Calculated properties

gaseous SnEt (name: ethyltin) was studied in binary-encounter-Bethe (BEB) theory on Hartree-Fock orbitals with an ωB97M-V threshold (remark: not checked against measurements), where its total ionization cross section at an incident electron energy of 8 eV equals 0.450 Å², its total ionization cross section at an incident electron energy of 10 eV equals 1.40 Å², its total ionization cross section at an incident electron energy of 12 eV equals 2.35 Å², its total ionization cross section at an incident electron energy of 15 eV equals 3.70 Å², its total ionization cross section at an incident electron energy of 20 eV equals 6.11 Å² and its total ionization cross section at an incident electron energy of 30 eV equals 8.99 Å².
Within r2SCAN+rVV10, a 5-layer stack of WSe2 in AbA BcB AbA BcB CbC stacking (sites lettered from the bottom, anions in capitals) is found to have a cell parameter a (kept at the isolated-layer value) of 3.303 angstrom.